| crystal | symmetry | system | method | remark | nuclear quadrupole coupling constant of ¹⁷O [MHz] | Voronoi spin population of the atom [electrons] |
|---|---|---|---|---|---|---|
| o-HfO2 | Pca21, orthorhombic | Ti-Si pair (Ti_Hf–Si_Hf), charge +1, spin 1/2, about C1 symmetry, nucleus: O with 3 Hf at 2.00 to 2.23 Å, 2.79 Å from the atom with the most spin | r2SCAN on HSE06 geometries | a lower, rearranged state exists; the electron may be partly the host's own | 1.72 | 0.043 |